Cu [Fm-3m, cubic], Ru_Cu–P_Cu defect pair, separated by 2.33 Å, their lattice sites by 2.53 Å, 4 host atoms adjacent to both, 108-site supercell by RPBE on rescaled r2SCAN geometries (remark: the same calculation in r2SCAN missed its lab check on indium's pairs in Cu and Ag) -> pair binding energy (positive when binding is favorable) 0.379 eV